First-principles data

orthorhombic beryllium silicon nitride, silicon-site indium, 1 out of 8 by TASK => net spin magnetic moment per cell 1 μB, highest spin moment of any atom 0.221 μB
Ca5MnSe6 (space group C2/m), neutral Se interstitial, 36-atom cell by DFT-LDA => net spin magnetic moment per cell 15 μB, highest spin moment of any atom 4.726 μB
MgGeAs2 (magnesium germanium arsenide) (space group I-42d), magnesium-site titanium, 1 out of 8 by DFT (PBEsol) => net spin magnetic moment per cell 2 μB, highest spin moment of any atom 1.092 μB
Gd3SnO (space group C222), tin-site indium, 1 out of 6 by HSE06 hybrid DFT => net spin magnetic moment per cell 0.111 μB, highest spin moment of any atom 7.149 μB
ordered Rb0.5K2.5As (space group P3m1), neutral potassium-site vacancy (next to 3 As, 3 K and 3 Rb), 24-atom supercell by DD-r²SCANH => net spin magnetic moment per cell 1 μB
YScIn2N4 (space group P2/m), neutral N vacancy (next to 3 In, 2 Sc and 1 Y), 32-atom cell by rev-vdW-DF2 (remark: doubtful) => net spin magnetic moment per cell 0.326 μB, highest spin moment of any atom 0.030 μB
ordered CsBr0.6I0.4 (space group C2/m), neutral interstitial iodine, 30-atom supercell by r²SCAN+D3(BJ)-ATM => net spin magnetic moment per cell 1 μB, highest spin moment of any atom 0.443 μB
In2Ga4PAs5 (space group P3m1), indium-site lead (next to 1 As and 3 P), doped with 12.5% lead by r2SCAN meta-GGA (remark: doubtful: the moment doesn't fit the electron count, so bands are partly filled on this k-mesh) => net spin magnetic moment per cell 0.556 μB, highest spin moment of any atom 0.081 μB